First-principles data

NiHf₂GeSi, film with its surfaces parallel to the (010) planes, approximately 8 Å thick, indexed in the ordered unit cell, with Pd on the outermost Ge sites by GGA-PBEsol → work function 4.31 eV